Simulation summary

zinc-blende GaP in F-43m, Rh on Ga's site, charge +2, atom: P with 1 Rh at 2.27 Å and 3 Ga at 2.42 to 2.43 Å, 2.3 Å from the defect; r2SCAN ΔSCF (remark: such values missed their lab check, which had only other elements; one k-point can split like atoms by about 0.3 eV); initial-state part of the P 2p shift (relative to the perfect crystal) 1.24 eV
B3 AlAs, O_As–O_As pair, charge +2, C2v symmetry, local vibrational mode: the 7th highest of 10 found about its light atoms, in a phonon gap; DFT (r2SCAN) (remark: further local modes may be missing); share of the mode's kinetic energy (on an Al 1.94 Å from the defect's O, the 4th highest in share of 4 such) 0.07; angle of the motion from a ⟨111⟩ direction (for the other of the defect's two O) 21 degrees